First-principles data

| Crystal | Symmetry | Method | Permittivity at 633 nm (ε1) | Permittivity at 633 nm (ε2) |
|---|---|---|---|---|
| SrZn<sub>2</sub>Al intermetallic | Cmcm, orthorhombic | r2SCAN | -1.6 | 18 |
| YSc<sub>3</sub>Pt<sub>4</sub> intermetallic | P4/mmm, tetragonal | r2SCAN | -6.1 | 8.5 |
| Sc<sub>5</sub>MgAu<sub>4</sub> intermetallic | P4/mmm, tetragonal | r2SCAN | -3.6 | 8.7 |
| SrRhBi<sub>2</sub> intermetallic | P4/nmm, tetragonal | r2SCAN+rVV10 | -6.8 | 14 |
| zirconium titanium tin carbide ZrTiSnC | P6<sub>3</sub>mc, hexagonal | r2SCAN | 5.3 | 18 |
| Sc<sub>4</sub>Ni<sub>2</sub>PtCu intermetallic | R-3m, rhombohedral | r2SCAN | -2.3 | 7.2 |
| La8Ga2Si | C2/m | r2SCAN | -6.9 | 26 |
| Zr4Cu3As8 | P-4m2 | r2SCAN | 0.92 | 22 |
| titanium tantalum boride Ti<sub>3</sub>Ta<sub>2</sub>B<sub>6</sub> | Cmmm, orthorhombic | r2SCAN | 5.5 | 22 |
| CaLaSeS | R3m, rhombohedral | r2SCAN+rVV10 | 2.3 | 2.2 |
| Ca<sub>2</sub>InSbP | P2<sub>1</sub>/m, monoclinic | r2SCAN+rVV10 | 1.4 | 7.9 |
| mercury bismuth antimonide HgBiSb | C2/m, monoclinic | r2SCAN+rVV10 | -31 | 9.7 |
| Sc<sub>4</sub>Sb<sub>2</sub>PSe | P2/m, monoclinic | r2SCAN | 6.8 | 10 |
| RhGa<sub>2</sub>Al intermetallic | Cmcm, orthorhombic | r2SCAN | 11 | 21 |
| Y<sub>4</sub>PdZn<sub>3</sub> intermetallic | P4/mmm, tetragonal | r2SCAN | -2.2 | 14 |
| La3Ni4As4 | Immm | r2SCAN | 3.8 | 13 |
| NbRh<sub>5</sub> intermetallic | Cmmm, orthorhombic | r2SCAN | -13 | 39 |
| Sc<sub>6</sub>Ru<sub>5</sub>Zn intermetallic | Immm, orthorhombic | r2SCAN | 0.22 | 14 |
| titanium niobium phosphide Ti<sub>2</sub>NbP | Pnma, orthorhombic | r2SCAN | 2.4 | 26 |
| lanthanum nickel germanide LaNiGe | I4<sub>1</sub>md, tetragonal | r2SCAN | -3.6 | 14 |
| palladium silver arsenide Pd<sub>6</sub>Ag<sub>5</sub>As | Immm, orthorhombic | r2SCAN | -8.1 | 17 |
| Sc3In | Pm-3m | r2SCAN | -7.7 | 15 |
| Ca<sub>2</sub>Au<sub>6</sub>In intermetallic | P-3m1, trigonal | r2SCAN | -16 | 15 |
| half-Heusler MnAuSb | - | r2SCAN | 9.8 | 19 |